DFT results

the relaxation of a second structure type (r2SCAN+rVV10) predicts that In2BiAs [I-42d] has an uncorrected DFT energy gap of the phase isostructural with α-NaFeO2 of 0.00 eV.